Fe2P-type Pt2Ge was studied in BEEF-vdW, where its formation energy equals -0.33 eV/atom.